Crystal  Space group  Theory  Result
La2Y3Ga4  P21/c  r²SCAN  main component V_zz of the EFG tensor at La 7.18 ×10²¹ V/m²; (V_xx − V_yy)/V_zz at the La site 0.76; La quadrupolar coupling magnitude 35.8 MHz; highest La NQR frequency 7.20 MHz
DyNi2P2  I4/mmm  r²SCAN  main component V_zz of the EFG tensor at Ni 1.24 ×10²¹ V/m²; (V_xx − V_yy)/V_zz at the Ni site 0.00; Ni quadrupolar coupling magnitude 4.86 MHz; highest Ni NQR frequency 2.43 MHz; main component V_zz of the EFG tensor at P 6.32 ×10²¹ V/m²; (V_xx − V_yy)/V_zz at the P site 0.00